First-principles data

compound	theory	remark	result
lithium(110) on a calcium fluoride (111) (fluorite type) substrate	r2SCAN+rVV10	this method failed a lab check: a work of adhesion's change between two substrates	work of separation 0.41 J/m²; work of adhesion (at most twice the metal's surface energy) 0.41 J/m²; contact angle 105 degrees
Au(111) on NbSi2(11−21) (C40 structure)	r2SCAN+rVV10	-	work of separation 2.55 J/m²; work of adhesion (at most twice the metal's surface energy) 2.45 J/m²; contact angle 0 degrees; spacing 2.11 Å
titanium dioxide (112) [I41/amd]/orthorhombic TiP2S6(100)	r2SCAN+rVV10	-	work of separation 0.24 J/m²; shortest distance across 1.61 Å; interface dipole -0.49 eV
monoclinic Ir4Si5(100)/rhombohedral RbSmO2(0001)	r2SCAN+rVV10	this method failed a lab check: work of separation	work of separation 0.50 J/m²
cubic cobalt monosilicide (100)/cubic lutetium oxide (100)	r2SCAN+rVV10	this method failed a lab check: work of separation	work of separation 1.51 J/m²
tetragonal tin dioxide (110)/tetragonal tellurium dioxide (101)	r2SCAN+rVV10	-	work of separation 0.79 J/m²; shortest distance across 2.05 Å; interface dipole 0.91 eV
silver(111) on a titanium disilicide (111) (C49 structure) substrate	r2SCAN+rVV10	-	work of separation 1.93 J/m²; work of adhesion (at most twice the metal's surface energy) 1.93 J/m²; contact angle 56 degrees; spacing 1.94 Å
tetragonal silver gallium selenide (110)/tetragonal silver aluminum selenide (110), coincidence cell 3	r2SCAN+rVV10	-	work of separation 0.51 J/m²; shortest distance across 2.40 Å; interface dipole -0.07 eV
aluminum(001) on a platinum silicide (111) (MnP type) substrate	r2SCAN+rVV10	this method failed its lab check	work of separation 2.43 J/m²; work of adhesion (at most twice the metal's surface energy) 2.39 J/m²; contact angle 0 degrees
Pm-3n Nb3Au(100) on Pnma P2O5(100)	r2SCAN+rVV10	this method failed a lab check: work of separation	work of separation 0.40 J/m²
orthorhombic AuSn4(010)/cubic germanium telluride (100)	r2SCAN+rVV10	this method failed a lab check: work of separation	work of separation 0.55 J/m²
zinc(0001) on a B-ended rhenium diboride (0001) (rhenium diboride type) substrate	r2SCAN+rVV10	-	work of separation 1.05 J/m²; work of adhesion (at most twice the metal's surface energy) 1.05 J/m²; contact angle 36 degrees; spacing 2.42 Å
ruthenium(0001) on a BaO-ended barium stannate (001) (cubic perovskite type) substrate	r2SCAN+rVV10	this method failed a lab check: a work of adhesion's change between two substrates	work of separation 0.82 J/m²; work of adhesion (at most twice the metal's surface energy) 0.82 J/m²; contact angle 138 degrees
copper(111) on a diniobium carbide (01−12) (anti-CdI2 type) substrate	r2SCAN+rVV10	-	work of separation 3.25 J/m²; work of adhesion (at most twice the metal's surface energy) 3.25 J/m²; contact angle 41 degrees; spacing 1.85 Å
P2/c GdTaO4(001) on C2/m AlNbO4(20-1)	r2SCAN+rVV10	-	work of separation 1.01 J/m²; shortest distance across 2.01 Å; interface dipole 0.14 eV
rhombohedral bismuth(0001)/trigonal CaMg2As2(0001)	r2SCAN+rVV10	this method failed a lab check: work of separation	work of separation 0.45 J/m²